Simulation summary

gaseous acnac (name: the neutral radical of the 4-methylamino-3-penten-2-onato ligand) was studied in G0W0@ωB97X-D3(BJ)//ωB97X-D3(BJ) (remark: not checked against measurements), where its binding energy of the occupied level numbered 7 from the HOMO, degenerate sets counted once equals 11.8 eV, its binding energy of the occupied level numbered 8 from the HOMO, degenerate sets counted once equals 12.7 eV, its binding energy of the occupied level numbered 9 from the HOMO, degenerate sets counted once equals 13.2 eV, its binding energy of the occupied level numbered 10 from the HOMO, degenerate sets counted once equals 13.8 eV, its binding energy of the occupied level numbered 11 from the HOMO, degenerate sets counted once equals 14.2 eV and its binding energy of the occupied level numbered 12 from the HOMO, degenerate sets counted once equals 14.3 eV. gaseous CHCl2Br (name: bromodichloromethane) was studied in G0W0@ωB97X-D3(BJ)//ωB97X-D3(BJ) (remark: not checked against measurements), where its binding energy of the occupied level numbered 7 from the HOMO, degenerate sets counted once equals 21.2 eV, its binding energy of the occupied level numbered 8 from the HOMO, degenerate sets counted once equals 25.3 eV, its binding energy of the occupied level numbered 9 from the HOMO, degenerate sets counted once equals 25.6 eV and its binding energy of the occupied level numbered 10 from the HOMO, degenerate sets counted once equals 28.7 eV. Within G0W0@ωB97X-D3(BJ)//ωB97X-D3(BJ), gaseous SeH(SMe) (name: hydrido(methanethiolato)selenium) is found to have a binding energy of the occupied level numbered 7 from the HOMO, degenerate sets counted once of 19.7 eV.